DFT results

We ran r²SCAN+rVV10 on rev-vdW-DF2 geometries on an ordered monolayer of the carboxylic acid C19H38O2 (R-COOH → RCOO* + H*, R = octadecyl, H* on a surface anion) on bare α-Al2O3(0001) (remark: not checked against measurements; a small difference, which magnifies errors; at one density or more, a surface atom has sunk, which raises the work function, and another form may be as low) and found that its incremental reaction energy per added molecule (2.56 → 3.41 nm⁻², negative if exothermic) is -4.7 eV.
When the reaction RuO4 → RuO3* + O* on bare (111) face of platinum (1.07 nm² slab cell, gas phase at 10 Pa) is calculated with transition-state theory on rev-vdW-DF2//r²SCAN+rVV10 (remark: this method missed its lab check on sticking probabilities; a structure isn't fully relaxed; its electronic state is in doubt; the product can fall back, so it assumes a further step that takes 1 s), the base-10 logarithm of the per-site net rate in s⁻¹ at 150 °C, assuming no competing reactions is -2.0, the base-10 logarithm of the per-site net rate in s⁻¹ at 250 °C, assuming no competing reactions is -1.7, the base-10 logarithm of the per-site net rate in s⁻¹ at 350 °C, assuming no competing reactions is -1.5 and the base-10 logarithm of the per-site net rate in s⁻¹ at 450 °C, assuming no competing reactions is -1.9.
We ran LDA on ZrO2 (polar orthorhombic, No. 29) doped with Y on 3.12% of cation sites and F on 1.56% of anion sites (no applied stress, random alloy modelled by one Zr31YO63F SQS, single-domain, axis convention: 1 the longest axis, 3 parallel to P on the fluorite-referenced branch) (remark: not checked against measurements) and found that its elastic tensor component C44 is 86 GPa, its elastic tensor component C55 is 91 GPa and its elastic tensor component C66 is 127 GPa.
When P incorporated on the Ga sublattice (PGa) in corundum-type gallium oxide (in the q = +2 charge state) is calculated with PBEsol, the phosphorus–oxygen distance for the 3 closest oxygen neighbors is 1.69 Å, the stretching force constant between phosphorus and each of its 3 nearest oxygen atoms is 7.6 eV/Å², the distance from P to each of its 4th through 6th closest O neighbors is 1.84 Å and the bond-stretching force constant k between P and its 4th through 6th closest O atoms is -0.3 eV/Å².
We ran B3LYP-D4/C-PCM on the first transition state in the aqueous cleavage of the Si-C bond of Si(OH)3-CH2OH (a cluster model of a low-k film, as made or after a plasma) by acid hydrolysis with H3O⁺ (3 further explicit waters, etchant at 1 mol/L, dissociative path; at this point: Si-C breaks and H transfer) and found that its distance between the central Si and the leaving C is 2.074 Å and its imaginary frequency magnitude is 780 cm⁻¹.
We ran ωB97M-V//r²SCAN+rVV10 on the reaction BCl3 → BCl2* + Cl* (opening one of the surface's Si-Si bonds) on Si(100)-(2×1), with one H on each dimer atom (1.18 nm² cell) (remark: r2SCAN+rVV10 missed its lab check on barriers) and found that its activation barrier from the adsorbed state is 2.01 eV and its TS energy relative to separated reactants is 1.69 eV.
We ran rev-vdW-DF2 on the reaction Rh(acac)(CO)2* → Rh(CO)2* + acac* on Rh(111) precovered with 1.3 acac per nm² (1.57 nm² cell, acac: acetylacetonate) (remark: this method missed its lab check on clean surfaces' barriers) and found that its activation energy from the adsorbed reactant is 1.20 eV, its transition-state energy relative to the gas-phase reactant is -2.01 eV and its E_TS(covered) − E_TS(clean), both relative to the gas phase is 0.31 eV.
We ran r²SCAN+rVV10 on one triplet O2 molecule in porous organosilicate glass (SiCOH) with a CH3:Si ratio of 2:3 (Si27C18O45H54 model) (guest in the most stable position of one cell, its centre 2.6 Å from the nearest atom of the empty glass, nearest guest–host pair O–H at 2.58 Å) (remark: not checked against measurements; the glass is a bond-switching model; the search can miss sites where the gas takes an electron or reacts) and found that its E_sol (vs. free gas, < 0 if bound) is -0.21 eV and its vibrational zero-point contribution to the solution energy E_sol is 0.02 eV.
When an O atom (bonded to 1 In and 3 Zn at 1.91 to 2.26 Å) in a-In–Ga–Zn–O with cation ratio In:Ga:Zn = 1:1:2 (no defects, quench #5) is calculated with HSE06 on r²SCAN geometries (remark: such values missed their lab check; a learned potential made the glass), the C_Q (e²qQ/h) of ¹⁷O is 2.51 MHz.
When tetrakis(dimethylamido)hafnium adsorbed on a full inhibitor layer of acetylacetone (enol) (bound by Hacac → C5H7O2* + ½ H2; 2.7 per nm²) on bare Co(0001) (1.47 nm² cell) is calculated with r²SCAN+rVV10 (remark: not checked against measurements), the molecular E_ads, negative for exothermic adsorption is -0.75 eV.
When a C atom (bonded to H and 2 C, and to Ir of the surface; C-C 1.50 to 1.52 Å, C-surface Ir 2.10 Å; one of 2 alike) of intact adsorbed RuCp2 on adsorbate-free Ir (111) facet (at a coverage of 0.98/nm²) is calculated with r²SCAN on r²SCAN+rVV10 geometries (remark: partly dissociated, with a bond stretched by over 18%; at best metastable, as a reacted form is lower), the Bader atomic charge q(C) in the electronic ground state is -0.05 e, the Bader charge on C in the core-hole state, including the charge of the hole is -1.02 e, the increase in the adsorbate's Bader electron population with the core hole (an overestimate of the charge transfer) is 0.94 and the difference between the highest and lowest initial-state C 1s shifts of like atoms is 0.06 eV.
We ran harmonic transition-state theory on optB88-vdW//rev-vdW-DF2 on *NH3 + *O → *NH2 + *OH on Mo(111) (remark: the same calculation in rev-vdW-DF2 missed its lab check on barriers) and found that its log10 of the site-normalized forward rate constant in s⁻¹ at unit coverages, 200 °C is 10.5, its log10 of the site-normalized forward rate constant in s⁻¹ at unit coverages, 300 °C is 10.8, its log10 of the site-normalized forward rate constant in s⁻¹ at unit coverages, 400 °C is 10.9 and its log10(k_rev/s⁻¹) at 300 °C, per site at unit coverages is 10.2.